Calculated properties

Q: What does r²SCAN+rVV10 give for C12H11FO4S [P-1]?
A: The nearest-neighbour C–H distance is 1.08 Å, the nearest-neighbour C–O distance is 1.21 Å, the nearest-neighbour spacing d(C–C) is 1.36 Å, the nearest-neighbour C–F distance is 1.36 Å and the nearest-neighbour O–S distance is 1.51 Å.

Task: estimate the r²SCAN result for rhombohedral La6CoZnIn2 [R-3, #148].
Answer: nearest-neighbour Co–In distance 2.72 Å, nearest-neighbour La–Co distance 3.02 Å and nearest-neighbour La–Zn distance 3.15 Å